{"formula": "monoclinic ZrO2", "sg": "P21/c", "case": "Ge–Ta complex (Ge_Zr–Ta_Zr), charge -1, atom: Ta with 7 O at 1.96 to 2.27 Å, part of the defect", "xc": "PBEsol ΔSCF on r2SCAN geometries", "remark": "such values missed their lab check, which had only other elements; the frozen core may make Ta's shifts 10 to 20% too large", "Ta 4f core-level binding energy shift relative to substitutional Ta on the Zr site in charge state +1 [eV]": -0.68}
{"formula": "monoclinic HfO2(001) sandwiched between TaC(001) electrodes", "case": "Ta atom (bonded to 5 C at 2.15 to 2.29 Å; 2.4 Å from the defect's centre; 4.4 Å into the electrode from the electrode's outer plane) at a C vacancy (4.4 Å into the electrode from the electrode's outer plane) in a stack", "xc": "LAK ΔSCF on r2SCAN geometries", "remark": "atoms' shifts narrowly missed their lab check; one small model of the interface; the stack has a lower, rebuilt form", "Ta 4f core-level shift relative to the same atom in the defect-free structure [eV]": -0.23}
{"formula": "ordered Hf0.5Zr0.5O2", "sg": "Pc", "case": "Ta–H complex (Ta_Hf–H_i), polar orthorhombic phase, Hf and Zr in alternate (001) planes, charge -2, atom: Ta with 1 H at 1.79 Å and 6 O at 2.07 to 2.27 Å, part of the defect", "xc": "r2SCAN ΔSCF", "remark": "such values missed their lab check, which had only other elements; the frozen core may make Ta's shifts 10 to 20% too large", "Ta 4f core-level binding energy shift relative to substitutional Ta on the Hf site in charge state +1 [eV]": -2.64, "Ta 4f initial-state CLS vs. Ta_Hf (q = +1) [eV]": -2.11, "Ta 4f XPS shift due to final-state effects (referenced to tantalum substituting for hafnium in the +1 charge state) [eV]": -0.53}